Calculated properties

1T-hafnium(IV) selenide, +0.8% uniaxial strain along [1-100] by PET-MAD-S 1.6+D3(BJ) (machine-learned potential) (remark: without LO-TO splitting) -> maximum zone-center phonon frequency (no LO-TO splitting) 226 cm^-1